Computed values

At the r²SCAN with the gap of HSE06, with independent particles level, ferroelectric LiTaO3 in R3c shows an imaginary part of the film's refractive index at 365 nm of 0.00 and a n (film, λ = 365 nm) of 2.22.
At the r²SCAN, with independent particles level, monoclinic IrLaSr in P2_1/m shows an imaginary part of the film's refractive index at 365 nm of 1.99 and a n (film, λ = 365 nm) of 2.27.
According to r²SCAN, with independent particles, tetragonal CoPtSc4 in I422 has an imaginary part of the film's refractive index at 365 nm of 2.17 and a n (film, λ = 365 nm) of 2.10.
At the r²SCAN, with independent particles level, Zr4NbTe4 in I4/m shows an imaginary part of the film's refractive index at 365 nm of 1.71 and a n (film, λ = 365 nm) of 2.49.